DFT results

HSE12 predicts that an O atom occupying a N lattice site (site 3 of 6) in tetragonal Nb4Ta3CN6 (space group I4mm, #107) (with 16.7% oxygen) has an average DOS within approximately ±0.4 eV of the Fermi level of 0.294 states/eV per atom. HSE06 gives Br substituting for O (4-fold site) in orthorhombic LaTiO3 (space group Pnma) (1 in 24) (remark: doubtful: the cell isn't fully relaxed) an average DOS within approximately ±0.4 eV of the Fermi level of 0.219 states/eV per atom.